F$_{2}$OSn$_{2}$ (C2/m, #12), hole-type charge carriers by HSE06+SOC -> Seebeck coefficient α for a doping density of 1e+18/cm³ at 900 K 734 μV K⁻¹, Seebeck coefficient α for a doping density of 1e+19/cm³ at 900 K 535 μV K⁻¹, Seebeck coefficient α for a doping density of 1e+20/cm³ at 900 K 338 μV K⁻¹, Seebeck coefficient α for a doping density of 1e+21/cm³ at 900 K 148 μV K⁻¹
Ga$_{2}$MoO$_{6}$ (P4$_{2}$/mnm, #136), n-type conduction by r2SCAN+SOC (remark: The undoped crystal's own electrons and holes change the coefficient by 10 μV/K or more up to 10¹⁸ per cm³ at 900 K, and the second set's often at heavier doping and lower temperature too. Those values hang on the gap, and on giving electrons and holes the same relaxation time. r2SCAN usually makes a gap too narrow. HSE06 gives these bands a gap of 2.00 eV) -> Seebeck coefficient α for a doping density of 1e+18/cm³ at 900 K -568 μV K⁻¹, Seebeck coefficient α for a doping density of 1e+19/cm³ at 900 K -427 μV K⁻¹, Seebeck coefficient α for a doping density of 1e+20/cm³ at 900 K -237 μV K⁻¹, Seebeck coefficient α for a doping density of 1e+21/cm³ at 900 K -91 μV K⁻¹
AgBHg$_{2}$Se$_{4}$ (I$\bar{4}$, #82), n-type conduction by HSE06+SOC -> Seebeck coefficient α for a doping density of 1e+18/cm³ at 900 K -299 μV K⁻¹, Seebeck coefficient α for a doping density of 1e+19/cm³ at 900 K -161 μV K⁻¹
Cu$_{2}$S$_{4}$TaTl (Ama2, #40), n-type conduction by r2SCAN+SOC -> Seebeck coefficient α for a doping density of 1e+18/cm³ at 900 K -734 μV K⁻¹, Seebeck coefficient α for a doping density of 1e+19/cm³ at 900 K -536 μV K⁻¹, Seebeck coefficient α for a doping density of 1e+20/cm³ at 900 K -339 μV K⁻¹, Seebeck coefficient α for a doping density of 1e+21/cm³ at 900 K -150 μV K⁻¹
HfO$_{4}$Ti (P2$_{1}$2$_{1}$2, #18), n-type conduction by HSE06+SOC -> Seebeck coefficient α for a doping density of 1e+18/cm³ at 900 K -855 μV K⁻¹, Seebeck coefficient α for a doping density of 1e+19/cm³ at 900 K -657 μV K⁻¹, Seebeck coefficient α for a doping density of 1e+20/cm³ at 900 K -459 μV K⁻¹, Seebeck coefficient α for a doping density of 1e+21/cm³ at 900 K -262 μV K⁻¹
H$_{5}$La$_{2}$ (I4$_{1}$/amd, #141), n-type conduction by HSE06+SOC -> Seebeck coefficient α for a doping density of 1e+18/cm³ at 900 K -12 μV K⁻¹, Seebeck coefficient α for a doping density of 1e+19/cm³ at 900 K -12 μV K⁻¹, Seebeck coefficient α for a doping density of 1e+20/cm³ at 900 K -12 μV K⁻¹, Seebeck coefficient α for a doping density of 1e+21/cm³ at 900 K -16 μV K⁻¹
O$_{16}$Sr$_{2}$Ti$_{7}$ (R$\bar{3}$, #148), n-type conduction by r2SCAN+SOC (remark: The electrons are so heavy that they may hop rather than move in bands, which the calculation assumes) -> Seebeck coefficient α for a doping density of 1e+18/cm³ at 900 K -880 μV K⁻¹, Seebeck coefficient α for a doping density of 1e+19/cm³ at 900 K -682 μV K⁻¹, Seebeck coefficient α for a doping density of 1e+20/cm³ at 900 K -483 μV K⁻¹, Seebeck coefficient α for a doping density of 1e+21/cm³ at 900 K -283 μV K⁻¹
YPd2Bi (Fm-3m), electrons by HSE06+SOC -> Seebeck coefficient α for a doping density of 1e+18/cm³ at 900 K 12 μV K⁻¹, Seebeck coefficient α for a doping density of 1e+19/cm³ at 900 K 12 μV K⁻¹, Seebeck coefficient α for a doping density of 1e+20/cm³ at 900 K 8 μV K⁻¹, Seebeck coefficient α for a doping density of 1e+21/cm³ at 900 K -28 μV K⁻¹
NiP$_{2}$Zr$_{2}$ (P6$_{3}$/mmc, #194), n-type conduction by HSE06+SOC -> Seebeck coefficient α for a doping density of 1e+18/cm³ at 900 K -24 μV K⁻¹, Seebeck coefficient α for a doping density of 1e+19/cm³ at 900 K -24 μV K⁻¹, Seebeck coefficient α for a doping density of 1e+20/cm³ at 900 K -26 μV K⁻¹, Seebeck coefficient α for a doping density of 1e+21/cm³ at 900 K -38 μV K⁻¹
Au$_{3}$NbTe$_{4}$ (P$\bar{4}$3m, #215), hole-type charge carriers by HSE06+SOC -> Seebeck coefficient α for a doping density of 1e+18/cm³ at 900 K 584 μV K⁻¹, Seebeck coefficient α for a doping density of 1e+19/cm³ at 900 K 389 μV K⁻¹, Seebeck coefficient α for a doping density of 1e+20/cm³ at 900 K 210 μV K⁻¹, Seebeck coefficient α for a doping density of 1e+21/cm³ at 900 K 109 μV K⁻¹
Lu3TaO7 (C2221), electrons by HSE06+SOC -> Seebeck coefficient α for a doping density of 1e+18/cm³ at 900 K -770 μV K⁻¹, Seebeck coefficient α for a doping density of 1e+19/cm³ at 900 K -572 μV K⁻¹, Seebeck coefficient α for a doping density of 1e+20/cm³ at 900 K -375 μV K⁻¹, Seebeck coefficient α for a doping density of 1e+21/cm³ at 900 K -184 μV K⁻¹
Ag$_{3}$FO$_{4}$S (P$\bar{4}$3m, #215), n-type conduction by r2SCAN+SOC -> Seebeck coefficient α for a doping density of 1e+18/cm³ at 900 K -525 μV K⁻¹, Seebeck coefficient α for a doping density of 1e+19/cm³ at 900 K -332 μV K⁻¹, Seebeck coefficient α for a doping density of 1e+20/cm³ at 900 K -151 μV K⁻¹
Ge$_{3}$PtSr (I4mm, #107), hole-type charge carriers by r2SCAN+SOC (remark: The undoped crystal's own electrons and holes change the coefficient by 10 μV/K or more up to 10²¹ per cm³ at 300 K, up to 10²¹ at 600 K and up to 10²¹ at 900 K, and the second set's often at heavier doping and lower temperature too. Those values, of which some even have their sign reversed, hang on the overlap, and on giving electrons and holes the same relaxation time. HSE06 gives these bands no gap) -> Seebeck coefficient α for a doping density of 1e+18/cm³ at 900 K -10 μV K⁻¹, Seebeck coefficient α for a doping density of 1e+19/cm³ at 900 K -10 μV K⁻¹, Seebeck coefficient α for a doping density of 1e+20/cm³ at 900 K -10 μV K⁻¹, Seebeck coefficient α for a doping density of 1e+21/cm³ at 900 K -10 μV K⁻¹
Ag$_{2}$S (Cmcm, #63), n-type conduction by r2SCAN+SOC -> Seebeck coefficient α for a doping density of 1e+18/cm³ at 900 K -559 μV K⁻¹, Seebeck coefficient α for a doping density of 1e+19/cm³ at 900 K -364 μV K⁻¹, Seebeck coefficient α for a doping density of 1e+20/cm³ at 900 K -194 μV K⁻¹, Seebeck coefficient α for a doping density of 1e+21/cm³ at 900 K -105 μV K⁻¹
rock-salt SrS (Fm-3m), holes by HSE06+SOC -> Seebeck coefficient α for a doping density of 1e+18/cm³ at 900 K 727 μV K⁻¹, Seebeck coefficient α for a doping density of 1e+19/cm³ at 900 K 530 μV K⁻¹, Seebeck coefficient α for a doping density of 1e+20/cm³ at 900 K 336 μV K⁻¹, Seebeck coefficient α for a doping density of 1e+21/cm³ at 900 K 168 μV K⁻¹
half-Heusler RuSbTa, n-type conduction by r2SCAN+SOC (remark: The undoped crystal's own electrons and holes change the coefficient by 10 μV/K or more up to 10¹⁸ per cm³ at 900 K, and the second set's often at heavier doping and lower temperature too. Those values hang on the gap, and on giving electrons and holes the same relaxation time. HSE06 gives these bands a gap of 1.27 eV) -> Seebeck coefficient α for a doping density of 1e+18/cm³ at 900 K -350 μV K⁻¹, Seebeck coefficient α for a doping density of 1e+19/cm³ at 900 K -405 μV K⁻¹, Seebeck coefficient α for a doping density of 1e+20/cm³ at 900 K -226 μV K⁻¹, Seebeck coefficient α for a doping density of 1e+21/cm³ at 900 K -108 μV K⁻¹
monoclinic Dy2O3 (C2/m), electrons by r2SCAN+SOC -> Seebeck coefficient α for a doping density of 1e+18/cm³ at 900 K -671 μV K⁻¹, Seebeck coefficient α for a doping density of 1e+19/cm³ at 900 K -473 μV K⁻¹, Seebeck coefficient α for a doping density of 1e+20/cm³ at 900 K -280 μV K⁻¹, Seebeck coefficient α for a doping density of 1e+21/cm³ at 900 K -120 μV K⁻¹
rhombohedral Pr1 Te2 Tl1 (R-3m, #166), electron carriers by r2SCAN+SOC (remark: The undoped crystal's own electrons and holes change the coefficient by 10 μV/K or more up to 10¹⁸ per cm³ at 600 K and up to 10¹⁹ at 900 K, and the second set's often at heavier doping and lower temperature too. Those values hang on the gap, and on giving electrons and holes the same relaxation time. r2SCAN usually makes a gap too narrow. In the DFT code and without spin-orbit coupling, HSE06 gives these bands a gap of 0.95 eV) -> Seebeck coefficient α for a doping density of 1e+18/cm³ at 900 K -75 μV K⁻¹, Seebeck coefficient α for a doping density of 1e+19/cm³ at 900 K -487 μV K⁻¹, Seebeck coefficient α for a doping density of 1e+20/cm³ at 900 K -325 μV K⁻¹, Seebeck coefficient α for a doping density of 1e+21/cm³ at 900 K -137 μV K⁻¹
trigonal Cr$_{2}$K$_{3}$NaO$_{8}$, n-type conduction by HSE06+SOC (remark: The electrons are so heavy that they may hop rather than move in bands, which the calculation assumes) -> Seebeck coefficient α for a doping density of 1e+18/cm³ at 900 K -851 μV K⁻¹, Seebeck coefficient α for a doping density of 1e+19/cm³ at 900 K -652 μV K⁻¹, Seebeck coefficient α for a doping density of 1e+20/cm³ at 900 K -454 μV K⁻¹, Seebeck coefficient α for a doping density of 1e+21/cm³ at 900 K -255 μV K⁻¹
As$_{3}$Ge$_{2}$PZn$_{2}$ (C2, #5), n-type conduction by HSE06+SOC -> Seebeck coefficient α for a doping density of 1e+18/cm³ at 900 K -608 μV K⁻¹, Seebeck coefficient α for a doping density of 1e+19/cm³ at 900 K -414 μV K⁻¹, Seebeck coefficient α for a doping density of 1e+20/cm³ at 900 K -240 μV K⁻¹, Seebeck coefficient α for a doping density of 1e+21/cm³ at 900 K -110 μV K⁻¹
Bi3ScO6 (R-3), holes by r2SCAN+SOC -> Seebeck coefficient α for a doping density of 1e+18/cm³ at 900 K 764 μV K⁻¹, Seebeck coefficient α for a doping density of 1e+19/cm³ at 900 K 565 μV K⁻¹, Seebeck coefficient α for a doping density of 1e+20/cm³ at 900 K 367 μV K⁻¹, Seebeck coefficient α for a doping density of 1e+21/cm³ at 900 K 172 μV K⁻¹
AlO$_{5}$ScSr$_{2}$ (Ima2, #46), n-type conduction by r2SCAN+SOC -> Seebeck coefficient α for a doping density of 1e+18/cm³ at 900 K -563 μV K⁻¹, Seebeck coefficient α for a doping density of 1e+19/cm³ at 900 K -366 μV K⁻¹, Seebeck coefficient α for a doping density of 1e+20/cm³ at 900 K -181 μV K⁻¹, Seebeck coefficient α for a doping density of 1e+21/cm³ at 900 K -58 μV K⁻¹
K$_{4}$Na$_{2}$O$_{6}$Te (P2$_{1}$/c, #14), n-type conduction by r2SCAN+SOC -> Seebeck coefficient α for a doping density of 1e+18/cm³ at 900 K -538 μV K⁻¹, Seebeck coefficient α for a doping density of 1e+19/cm³ at 900 K -341 μV K⁻¹, Seebeck coefficient α for a doping density of 1e+20/cm³ at 900 K -159 μV K⁻¹
In$_{5}$Sr$_{3}$ (Cmcm, #63), hole-type charge carriers by HSE06+SOC -> Seebeck coefficient α for a doping density of 1e+18/cm³ at 900 K 19 μV K⁻¹, Seebeck coefficient α for a doping density of 1e+19/cm³ at 900 K 19 μV K⁻¹, Seebeck coefficient α for a doping density of 1e+20/cm³ at 900 K 19 μV K⁻¹, Seebeck coefficient α for a doping density of 1e+21/cm³ at 900 K 14 μV K⁻¹
O$_{3}$W (Cmcm, #63), n-type conduction by r2SCAN+SOC -> Seebeck coefficient α for a doping density of 1e+18/cm³ at 900 K -668 μV K⁻¹, Seebeck coefficient α for a doping density of 1e+19/cm³ at 900 K -471 μV K⁻¹, Seebeck coefficient α for a doping density of 1e+20/cm³ at 900 K -282 μV K⁻¹, Seebeck coefficient α for a doping density of 1e+21/cm³ at 900 K -110 μV K⁻¹
Ba$_{3}$O$_{9}$Sn$_{2}$Ti (P$\bar{3}$m1, #164), n-type conduction by r2SCAN+SOC -> Seebeck coefficient α for a doping density of 1e+18/cm³ at 900 K -786 μV K⁻¹, Seebeck coefficient α for a doping density of 1e+19/cm³ at 900 K -588 μV K⁻¹, Seebeck coefficient α for a doping density of 1e+20/cm³ at 900 K -394 μV K⁻¹, Seebeck coefficient α for a doping density of 1e+21/cm³ at 900 K -222 μV K⁻¹
Al5Sb3Te3 (Pmm2), holes by r2SCAN+SOC (remark: The undoped crystal's own electrons and holes change the coefficient by 10 μV/K or more up to 10¹⁸ per cm³ at 900 K, and the second set's often at heavier doping and lower temperature too. Those values hang on the gap, and on giving electrons and holes the same relaxation time. r2SCAN usually makes a gap too narrow. HSE06 gives these bands a gap of 1.43 eV) -> Seebeck coefficient α for a doping density of 1e+18/cm³ at 900 K 590 μV K⁻¹, Seebeck coefficient α for a doping density of 1e+19/cm³ at 900 K 424 μV K⁻¹, Seebeck coefficient α for a doping density of 1e+20/cm³ at 900 K 229 μV K⁻¹, Seebeck coefficient α for a doping density of 1e+21/cm³ at 900 K 62 μV K⁻¹
strontianite (CO$_{3}$Sr), n-type conduction by HSE06+SOC -> Seebeck coefficient α for a doping density of 1e+18/cm³ at 900 K -633 μV K⁻¹, Seebeck coefficient α for a doping density of 1e+19/cm³ at 900 K -435 μV K⁻¹, Seebeck coefficient α for a doping density of 1e+20/cm³ at 900 K -242 μV K⁻¹, Seebeck coefficient α for a doping density of 1e+21/cm³ at 900 K -83 μV K⁻¹
MgSn(SO4)2 (C2/m), electrons by HSE06+SOC -> Seebeck coefficient α for a doping density of 1e+18/cm³ at 900 K -756 μV K⁻¹, Seebeck coefficient α for a doping density of 1e+19/cm³ at 900 K -558 μV K⁻¹, Seebeck coefficient α for a doping density of 1e+20/cm³ at 900 K -360 μV K⁻¹, Seebeck coefficient α for a doping density of 1e+21/cm³ at 900 K -165 μV K⁻¹
ferroelectric LiNbO$_{3}$, n-type conduction by r2SCAN+SOC -> Seebeck coefficient α for a doping density of 1e+18/cm³ at 900 K -854 μV K⁻¹, Seebeck coefficient α for a doping density of 1e+19/cm³ at 900 K -656 μV K⁻¹, Seebeck coefficient α for a doping density of 1e+20/cm³ at 900 K -457 μV K⁻¹, Seebeck coefficient α for a doping density of 1e+21/cm³ at 900 K -260 μV K⁻¹
AgInS$_{4}$Te (Imma, #74), hole-type charge carriers by r2SCAN+SOC (remark: The undoped crystal's own electrons and holes change the coefficient by 10 μV/K or more up to 10¹⁸ per cm³ at 600 K and up to 10¹⁹ at 900 K, and the second set's often at heavier doping and lower temperature too. Those values, of which some even have their sign reversed, hang on the gap, and on giving electrons and holes the same relaxation time. r2SCAN usually makes a gap too narrow. HSE06 gives these bands a gap of 1.16 eV) -> Seebeck coefficient α for a doping density of 1e+18/cm³ at 900 K -248 μV K⁻¹, Seebeck coefficient α for a doping density of 1e+19/cm³ at 900 K 414 μV K⁻¹, Seebeck coefficient α for a doping density of 1e+20/cm³ at 900 K 394 μV K⁻¹, Seebeck coefficient α for a doping density of 1e+21/cm³ at 900 K 197 μV K⁻¹
Cd$_{4}$HgS$_{5}$ (R3m, #160), n-type conduction by HSE06+SOC -> Seebeck coefficient α for a doping density of 1e+18/cm³ at 900 K -400 μV K⁻¹, Seebeck coefficient α for a doping density of 1e+19/cm³ at 900 K -211 μV K⁻¹, Seebeck coefficient α for a doping density of 1e+20/cm³ at 900 K -69 μV K⁻¹